First-principles data

crystal; case; functional; remark; result
zinc-blende InSb; C at an interstitial site; r2SCAN+rVV10 with HSE06 band edges; "a lower state may be missing; a further charge may be stable; this method missed its lab check"; "highest thermodynamically stable charge state 1 e; lowest stable net charge 0.00 e"
gas-phase dissociation Si(OH)(OtBu)3⁺ → Si(OH)(OtBu)2⁺ + OtBu; -; ωB97M-V//ωB97X-D3(BJ); not checked against measurements; energy of dissociation at 0 K 2.13 eV
bare amorphous InGaZnO4; "etch step (*Cl)(*O)2ZnCl → the surface without it + ZnCl2(g) (ZnCl2 leaving; once the site has reacted with 2 HCl), 1.16 nm² cell"; r2SCAN+rVV10; "one patch of a glass that a learned potential made; the saddle covers only part of the step"; "Zn-O distance at the transition state, a bond that the reaction breaks, shorter of two 1.93 Å; r‡(Zn-O), longer of two cleaved bonds 2.03 Å; Cl-Zn separation at the saddle point (bond broken in the reaction) 2.74 Å; lower bound on the magnitude of the transition-state imaginary frequency 62 cm⁻¹"
complex of added H and an As dangling bond (back bonds to two Ga and one In) in the vicinity of the Al2O3–In0.5Ga0.5As(110) interface; depth 0.6 Å in In0.5Ga0.5As from interface 1, upper In0.5Ga0.5As(110)/Al2O3 interface; HISS; "one site in one model; shallow levels aren't counted; a lower structure may be missing"; q (E_VBM ≤ EF ≤ E_CBM, In0.5Ga0.5As) 0.00 e